| crystal | symmetry | functional | G0W0-corrected r2SCAN minimum direct band gap [eV] | energy of the minimum direct gap above E$_g$ in r²SCAN-based G₀W₀ [eV] |
|---|---|---|---|---|
| VHgO$_3$ | #2 | G0W0@r2SCAN | 3.55 | 0.34 |
| AsF$_3$ | #33 | G0W0@r2SCAN | 9.93 | 0.09 |
| LaOF | F-43m | G0W0@r2SCAN | 7.58 | 0.00 |
| CsNaZrO3 | I4mm | G0W0@r2SCAN | 6.46 | 0.61 |